According to r²SCAN on HSE06 geometries, B on N's site in BN (F-43m) (charge -1, spin 1/2, about C3v symmetry, nucleus: N with 4 B at 1.54 to 1.59 Å, 2.51 Å from the atom with the most spin, mean of 3 alike) has a ¹⁴N NQCC of -0.20 MHz and a Voronoi atomic spin population ρ of 0.038 electrons.